Simulation summary

Mg4RhPtIn2 (space group P-6m2, hexagonal) by r2SCAN → second-order elastic constant C11 150 GPa, second-order elastic constant C12 101 GPa, second-order elastic constant C13 39.8 GPa, second-order elastic constant C33 131 GPa, second-order elastic constant C44 22.4 GPa
Sr2LaWO6 (space group C2/m, monoclinic) by r2SCAN+U → second-order elastic constant C11 208 GPa, second-order elastic constant C12 74.3 GPa, second-order elastic constant C13 105 GPa, second-order elastic constant C22 198 GPa, second-order elastic constant C23 109 GPa, second-order elastic constant C33 213 GPa
YMg3Ni (space group P21/m, monoclinic) by r2SCAN → second-order elastic constant C11 90.9 GPa, second-order elastic constant C12 28.8 GPa, second-order elastic constant C13 36.0 GPa, second-order elastic constant C22 101 GPa, second-order elastic constant C23 22.5 GPa, second-order elastic constant C33 108 GPa
MgHfPt2Bi2 (space group I-42d, tetragonal) by r2SCAN → second-order elastic constant C11 159 GPa, second-order elastic constant C12 83.3 GPa, second-order elastic constant C13 81.2 GPa, second-order elastic constant C33 163 GPa, second-order elastic constant C44 45.8 GPa, second-order elastic constant C66 41.8 GPa
Sc3GaO (space group Cmcm, orthorhombic) by r2SCAN → second-order elastic constant C44 85.0 GPa, second-order elastic constant C55 80.4 GPa, second-order elastic constant C66 85.5 GPa
Y4CoSe2S (space group P2/m) by r2SCAN → second-order elastic constant C11 131 GPa, second-order elastic constant C12 40.8 GPa, second-order elastic constant C13 45.4 GPa, second-order elastic constant C22 126 GPa, second-order elastic constant C23 51.3 GPa, second-order elastic constant C33 132 GPa
Sr2Mg3In2 (space group C2/m, monoclinic) by r2SCAN → second-order elastic constant C11 61.9 GPa, second-order elastic constant C12 19.9 GPa, second-order elastic constant C13 16.1 GPa, second-order elastic constant C22 68.1 GPa, second-order elastic constant C23 23.2 GPa, second-order elastic constant C33 51.0 GPa
Sr2La4Sn3O2 (space group I4/mmm, tetragonal) by r2SCAN → second-order elastic constant C11 96.4 GPa, second-order elastic constant C12 46.1 GPa, second-order elastic constant C13 26.3 GPa, second-order elastic constant C33 90.5 GPa, second-order elastic constant C44 22.8 GPa, second-order elastic constant C66 41.7 GPa
NdIrGe2 (space group Immm, orthorhombic) by r2SCAN → second-order elastic constant C11 215 GPa, second-order elastic constant C12 64.1 GPa, second-order elastic constant C13 100 GPa, second-order elastic constant C22 250 GPa, second-order elastic constant C23 73.0 GPa, second-order elastic constant C33 199 GPa
TbMn4Al8 (space group I4/mmm) by r2SCAN → second-order elastic constant C11 239 GPa, second-order elastic constant C12 28.9 GPa, second-order elastic constant C13 33.2 GPa, second-order elastic constant C33 200 GPa, second-order elastic constant C44 76.2 GPa, second-order elastic constant C66 71.8 GPa
GeIrS (space group P21/c, monoclinic) by r2SCAN → second-order elastic constant C46 -25.4 GPa
Bi2MgHfO6 (space group R3, rhombohedral) by r2SCAN → second-order elastic constant C15 -0.1 GPa
ScGaTeO6 (space group P-31c, trigonal) by r2SCAN → second-order elastic constant C11 339 GPa, second-order elastic constant C12 147 GPa, second-order elastic constant C13 112 GPa, second-order elastic constant C33 227 GPa, second-order elastic constant C44 103 GPa, second-order elastic constant C15 14.4 GPa
Ti2NbCo (space group P4/mmm, tetragonal) by r2SCAN → second-order elastic constant C11 258 GPa, second-order elastic constant C12 76.6 GPa, second-order elastic constant C13 133 GPa, second-order elastic constant C33 156 GPa, second-order elastic constant C44 76.1 GPa, second-order elastic constant C66 31.3 GPa
Sr3LaSb3 (space group Cc, monoclinic) by r2SCAN+rVV10 → second-order elastic constant C11 86.5 GPa, second-order elastic constant C12 17.8 GPa, second-order elastic constant C13 17.8 GPa, second-order elastic constant C22 76.4 GPa, second-order elastic constant C23 30.9 GPa, second-order elastic constant C33 72.1 GPa
Ag8InGa2 (space group C2/m, monoclinic) by r2SCAN → second-order elastic constant C46 -3.8 GPa
Ca2IrP2 (space group C2/m, monoclinic) by r2SCAN → second-order elastic constant C46 -6.2 GPa
Sr6Cr2RuO12 (space group P-1, triclinic) by r2SCAN+U → second-order elastic constant C24 7.4 GPa, second-order elastic constant C25 -2.8 GPa, second-order elastic constant C26 0.4 GPa, second-order elastic constant C34 -6.1 GPa, second-order elastic constant C35 -1.4 GPa, second-order elastic constant C36 1.2 GPa
MoNiRh (space group Imm2, orthorhombic) by r2SCAN → second-order elastic constant C44 167 GPa, second-order elastic constant C55 69.8 GPa, second-order elastic constant C66 161 GPa
ScNbCo4 (space group F-43m, cubic) by r2SCAN → second-order elastic constant C11 237 GPa, second-order elastic constant C12 138 GPa, second-order elastic constant C44 85.1 GPa
YInTe2 (space group C2/m, monoclinic) by r2SCAN+rVV10 → second-order elastic constant C46 -2.8 GPa
W(PO4)F (space group C2/c) by r2SCAN+U → second-order elastic constant C11 101 GPa, second-order elastic constant C12 82.9 GPa, second-order elastic constant C13 40.6 GPa, second-order elastic constant C22 109 GPa, second-order elastic constant C23 25.8 GPa, second-order elastic constant C33 87.3 GPa
BiAl(PO4)2 (space group C2/m, monoclinic) by r2SCAN → second-order elastic constant C46 -7.2 GPa
MgZn2MnO4 (space group I-42m, tetragonal) by r2SCAN+U → second-order elastic constant C11 163 GPa, second-order elastic constant C12 124 GPa, second-order elastic constant C13 122 GPa, second-order elastic constant C33 156 GPa, second-order elastic constant C44 60.7 GPa, second-order elastic constant C66 64.2 GPa
KPuO2(CO3) (space group P63/mmc, hexagonal) by r2SCAN → second-order elastic constant C11 138 GPa, second-order elastic constant C12 49.3 GPa, second-order elastic constant C13 14.8 GPa, second-order elastic constant C33 30.4 GPa, second-order elastic constant C44 21.6 GPa
ZrTi2Ni2Pd2As4 (space group Pm) by r2SCAN → second-order elastic constant C11 196 GPa, second-order elastic constant C12 104 GPa, second-order elastic constant C13 94.6 GPa, second-order elastic constant C22 215 GPa, second-order elastic constant C23 112 GPa, second-order elastic constant C33 254 GPa
La2Pt4Ga3Ge (space group P-4m2, tetragonal) by r2SCAN (remark: elastically unstable) → second-order elastic constant C11 179 GPa, second-order elastic constant C12 76.0 GPa, second-order elastic constant C13 127 GPa, second-order elastic constant C33 165 GPa, second-order elastic constant C44 40.6 GPa, second-order elastic constant C66 -5.8 GPa
Ag3AuF12 (space group P-1, triclinic) by r2SCAN → second-order elastic constant C45 1.4 GPa, second-order elastic constant C46 -3.5 GPa, second-order elastic constant C56 -0.7 GPa
Hf4CuSi4 (space group C2/m, monoclinic) by r2SCAN → second-order elastic constant C11 354 GPa, second-order elastic constant C12 90.6 GPa, second-order elastic constant C13 65.0 GPa, second-order elastic constant C22 257 GPa, second-order elastic constant C23 115 GPa, second-order elastic constant C33 303 GPa
SrGe7P12 (space group R-3, rhombohedral) by r2SCAN → second-order elastic constant C11 111 GPa, second-order elastic constant C12 22.3 GPa, second-order elastic constant C13 23.8 GPa, second-order elastic constant C33 85.9 GPa, second-order elastic constant C44 29.8 GPa, second-order elastic constant C14 -1.3 GPa
CaYPdAg (space group F-43m, cubic) by r2SCAN → second-order elastic constant C11 103 GPa, second-order elastic constant C12 50.8 GPa, second-order elastic constant C44 26.3 GPa
monoclinic silicon arsenide (space group C2/m, monoclinic) by r2SCAN+rVV10 → second-order elastic constant C11 35.7 GPa, second-order elastic constant C12 22.4 GPa, second-order elastic constant C13 20.6 GPa, second-order elastic constant C22 152 GPa, second-order elastic constant C23 13.3 GPa, second-order elastic constant C33 95.1 GPa